{"compound": "oxidation of the Si-Si bond in the SiH₃-SiH₃ cluster (a model for silicon) by the HO₂⁻ anion in aqueous medium", "system": "stepwise oxidation, etchant concentration 1 mol/L, no extra explicit H2O", "method": "ωB97M-V/SMD//B3LYP-D4", "remark": "this method missed its lab check; with so few waters the separated reactants lie too high, so the etchant seems too reactive", "electronic energy of the reactant complex relative to the isolated reactants [kJ mol⁻¹]": -8.8, "electronic energy of the Si–O bond-forming first transition state with respect to the separated reactants [kJ mol⁻¹]": -6.9, "electronic energy of the first intermediate relative to the separated reactants (with the bond whole) [kJ/mol]": -51.1, "electronic energy of the second transition state relative to the separated reactants (Si-O forms and Si-O breaks) [kJ/mol]": -24.9, "electronic energy of the second reaction intermediate (adduct) measured from the reactants at infinite separation [kJ mol⁻¹]": -51.0, "electronic energy of the third transition state relative to the separated reactants (Si-O forms, Si-Si breaks and O-O breaks) [kJ/mol]": -21.2}
{"compound": "aqueous-phase Ge–O bond scission by HF + H₃O⁺ in the GeO₂ model cluster Ge(OGeH₃)₂(OH)-OGeH₃", "system": "1 M pre-complexed etchant, +3 explicit H2O, associative route", "method": "ωB97M-V/SMD//B3LYP-D4", "remark": "this method missed its lab check", "electronic energy of the reactant complex relative to the isolated reactants [kJ mol⁻¹]": -60.6, "electronic energy of the first transition state (Ge–F bond formation with 2 hydrogen transfers) with respect to the isolated reactants [kJ mol⁻¹]": -38.5, "electronic energy of INT (adduct) relative to infinitely separated reactants [kJ mol⁻¹]": -85.0, "ΔE(TS2, Ge–O cleavage) relative to separated reactants [kJ mol⁻¹]": -62.7, "electronic energy change from the isolated reactants to the product complex [kJ mol⁻¹]": -65.0}
{"compound": "the aqueous cleavage of the Si-C bond of Si(OH)3-CH3 (a cluster model of a low-k organosilicate) by OH⁻", "system": "1 further explicit water, etchant at 1 mol/L, associative path", "method": "ωB97M-V/SMD//B3LYP-D4", "remark": "this method missed its lab check; with so few waters the separated reactants lie too high, so the etchant seems too reactive", "electronic energy of the reactant complex relative to the isolated reactants [kJ mol⁻¹]": -72.2, "electronic energy of the first transition state (Si–O bond formation with hydrogen transfer) with respect to the isolated reactants [kJ mol⁻¹]": -26.4, "electronic energy of INT (adduct) relative to infinitely separated reactants [kJ mol⁻¹]": -48.7, "relative electronic energy of TS2 (Si–C scission with 2 H transfers, separated reactants = 0) [kJ mol⁻¹]": 45.1, "electronic energy change from the isolated reactants to the product complex [kJ mol⁻¹]": -157.5}
{"compound": "HF/HCl-mediated aqueous cleavage of the B-O bond, borosilicate glass cluster model B(OH)F-OSi(OH)₃", "system": "1 M pre-complexed etchant, +3 explicit H2O, associative route", "method": "ωB97M-V/SMD//B3LYP-D4", "remark": "this method missed its lab check", "electronic energy of the reactant complex relative to the isolated reactants [kJ mol⁻¹]": -51.9, "electronic energy of the first transition state (B–F bond formation with hydrogen transfer) with respect to the isolated reactants [kJ mol⁻¹]": -42.0, "electronic energy ΔE of the first intermediate (an adduct) with the separated reactants as zero [kJ mol⁻¹]": -81.1, "Eel(TS2, H transfer) − Eel(separated reactants) [kJ mol⁻¹]": -72.5, "electronic energy of the second reaction intermediate (adduct) measured from the reactants at infinite separation [kJ mol⁻¹]": -73.9, "electronic energy change from the isolated reactants to the product complex [kJ mol⁻¹]": -83.3}
{"compound": "F⁻-induced rupture of the Si–Si bond in the model silicon cluster SiHF₂-SiH₃ in water with NH₄⁺ present", "system": "1 M pre-complexed etchant, +3 explicit H2O, associative route", "method": "ωB97M-V/SMD//B3LYP-D4", "remark": "this method missed its lab check", "electronic energy of the reactant complex relative to the isolated reactants [kJ mol⁻¹]": -32.4, "electronic energy of the first transition state relative to the separated reactants (Si-F forms and Si-O forms) [kJ/mol]": -11.1, "electronic energy ΔE of the first intermediate (an adduct) with the separated reactants as zero [kJ mol⁻¹]": -50.2, "E_elec of the Si–Si cleavage transition state TS2 relative to the sum of the isolated reactant energies [kJ mol⁻¹]": -10.5, "electronic energy of the bond-cleaved second intermediate (new substituent at the center) measured from the reactants at infinite separation [kJ mol⁻¹]": -18.9, "electronic energy of TS3 (2 H transfers) relative to the separated reactants [kJ mol⁻¹]": -13.1}
{"compound": "the aqueous oxidation of the Ge-Si bond of GeH3-SiH3 (a cluster model of SiGe) by H2O2 with NH3", "system": "3 further explicit waters, etchant at 1 mol/L, its parts already together, multistep oxidation", "method": "ωB97M-V/SMD//B3LYP-D4", "remark": "this method missed its lab check", "electronic energy of the reactant complex relative to the isolated reactants [kJ mol⁻¹]": -22.6, "electronic energy of the Si–O bond-forming first transition state with respect to the separated reactants [kJ mol⁻¹]": 0.5, "bond-intact intermediate electronic energy relative to separated reactants [kJ mol⁻¹]": -8.5, "electronic energy of the second transition state relative to the separated reactants (Ge-O forms, Ge-Si breaks, O-O breaks and H transfer) [kJ/mol]": 27.6, "electronic energy change from the isolated reactants to the product complex [kJ mol⁻¹]": -452.6}
{"compound": "the aqueous oxidation of the Si-Si bond of SiH2-SiH2 in the ring SiH2(SiH2)5 (a cluster model of amorphous silicon) by H2O2", "system": "3 further explicit waters, etchant at 1 mol/L, multistep oxidation", "method": "ωB97M-V/SMD//B3LYP-D4", "remark": "this method missed its lab check", "electronic energy of the reactant complex relative to the isolated reactants [kJ mol⁻¹]": -20.8, "electronic energy of the first transition state (Si–O bond formation with 2 hydrogen transfers) with respect to the isolated reactants [kJ mol⁻¹]": 55.9, "electronic energy of INT (adduct) relative to infinitely separated reactants [kJ mol⁻¹]": 53.2, "electronic energy of the second transition state relative to the separated reactants, Si-O forms, Si-Si breaks, O-O breaks and H transfer [kJ mol⁻¹]": 80.0, "electronic energy change from the isolated reactants to the product complex [kJ mol⁻¹]": -511.0}
{"compound": "aqueous oxidation of the Si-Si bond of SiH-Si at a corner of a ten-atom cage cut from silicon and capped with H, as on a (111) face (a cluster model of silicon) by H2O2 with F⁻", "system": "+3 explicit H2O, [preassociated etchant] = 1 M, stepwise oxidation", "method": "ωB97M-V/SMD//B3LYP-D4", "remark": "this method missed its lab check", "electronic energy of the reactant complex relative to the isolated reactants [kJ mol⁻¹]": -24.9, "electronic energy of the first transition state (Si–O bond formation with 2 hydrogen transfers) with respect to the isolated reactants [kJ mol⁻¹]": 33.0, "bond-intact intermediate electronic energy relative to separated reactants [kJ mol⁻¹]": 22.0, "electronic energy of the second transition state relative to the separated reactants (Si-O forms, Si-Si breaks, O-O breaks and 4 H transfers) [kJ/mol]": 52.4, "electronic energy change from the isolated reactants to the product complex [kJ mol⁻¹]": -489.8}
{"compound": "breaking of the germanium–silicon bond of GeH(SiH₃)(OH)-SiH₃, a cluster mimicking SiGe, by the F⁻ anion with the NH₄⁺ cation in water", "system": "1 M pre-complexed etchant, +3 explicit H2O, direct reaction, no adduct formed", "method": "ωB97M-V/SMD//B3LYP-D4", "remark": "this method missed its lab check", "electronic energy of the reactant complex relative to the isolated reactants [kJ mol⁻¹]": -38.7, "electronic energy change from the separated reactants to the intermediate in which the bond is broken and the central atom bears a new group [kJ mol⁻¹]": 75.1, "Eel(TS2, H transfer) − Eel(separated reactants) [kJ mol⁻¹]": 91.3, "electronic energy change from the isolated reactants to the product complex [kJ mol⁻¹]": -41.4}
{"compound": "the aqueous cleavage of the Si-N bond of SiF3-N(SiH3)2 (a cluster model of silicon nitride) by H3PO4 with H3O⁺", "system": "3 further explicit waters, etchant at 1 mol/L, its parts already together, associative path", "method": "ωB97M-V/SMD//B3LYP-D4", "remark": "this method missed its lab check", "electronic energy of the reactant complex relative to the isolated reactants [kJ mol⁻¹]": -37.2, "electronic energy of the Si–O bond-forming first transition state with respect to the separated reactants [kJ mol⁻¹]": -37.3, "Eel(TS2, H transfer) − Eel(separated reactants) [kJ mol⁻¹]": -24.6, "TS3 electronic energy (Si-N bond breaks, vs. free reactants) [kJ mol⁻¹]": -32.4}
{"compound": "aqueous cleavage of the Si-O bond of Si(OH)3-OSO2OH (a cluster model of SiO2 in sulfuric acid) by H2PO4⁻", "system": "associative attack at 1 molar etchant, with 3 more water molecules included explicitly", "method": "ωB97M-V/SMD//B3LYP-D4", "remark": "this method missed its lab check", "electronic energy of the reactant complex relative to the isolated reactants [kJ mol⁻¹]": -126.7, "electronic energy of the Si–O bond-forming first transition state with respect to the separated reactants [kJ mol⁻¹]": -100.8, "electronic energy of INT (adduct) relative to infinitely separated reactants [kJ mol⁻¹]": -119.6, "ΔE(TS2, Si–O cleavage) relative to separated reactants [kJ mol⁻¹]": -112.4, "electronic energy change from the isolated reactants to the product complex [kJ mol⁻¹]": -145.5}
{"compound": "Ge-Ge bond cleavage in GeH(OH)₂-GeH₃ (a cluster model of germanium) by NH₂O⁻ in aqueous solution", "system": "associative attack at 1 molar etchant, with 3 more water molecules included explicitly", "method": "ωB97M-V/SMD//B3LYP-D4", "remark": "this method missed its lab check", "electronic energy of the reactant complex relative to the isolated reactants [kJ mol⁻¹]": -61.1, "electronic energy ΔE of the first intermediate (an adduct) with the separated reactants as zero [kJ mol⁻¹]": -59.1, "E_elec of the Ge–Ge cleavage transition state TS2 relative to the sum of the isolated reactant energies [kJ mol⁻¹]": 2.3, "electronic energy of the bond-cleaved second intermediate (new substituent at the center) measured from the reactants at infinite separation [kJ mol⁻¹]": -14.4, "relative electronic energy of TS3 (H transfer, separated reactants set to zero) [kJ mol⁻¹]": 16.9, "electronic energy change from the isolated reactants to the product complex [kJ mol⁻¹]": -59.0}
{"compound": "the aqueous cleavage of the Si-Si bond of SiF-Si at a corner of a ten-atom cage cut from silicon and capped with H, as on a (111) face (a cluster model of silicon) by NH2O⁻", "system": "3 further explicit waters, etchant at 1 mol/L, associative path", "method": "ωB97M-V/SMD//B3LYP-D4", "remark": "this method missed its lab check", "electronic energy of the reactant complex relative to the isolated reactants [kJ mol⁻¹]": -30.6, "electronic energy of the Si–O bond-forming first transition state with respect to the separated reactants [kJ mol⁻¹]": -28.0, "electronic energy ΔE of the first intermediate (an adduct) with the separated reactants as zero [kJ mol⁻¹]": -92.4, "electronic energy of the second transition state relative to the separated reactants (Si-O forms and Si-Si breaks) [kJ/mol]": -39.2, "electronic energy of the bond-cleaved second intermediate (new substituent at the center) measured from the reactants at infinite separation [kJ mol⁻¹]": -55.9, "relative electronic energy of TS3 (H transfer, separated reactants set to zero) [kJ mol⁻¹]": -44.1}